Calculated properties

## free-standing ZrO2 slab (parent phase: polar orthorhombic Pca21, orientation: (111), cation layers: 5), polar axis c, with 6 H2O taken up on each face per 46 Å² cell
r²SCAN+rVV10 results
remark: not checked against measurements
Bader charge averaged over H2O species bonded to 1 cation at the surface with positive bound charge: -0.03 e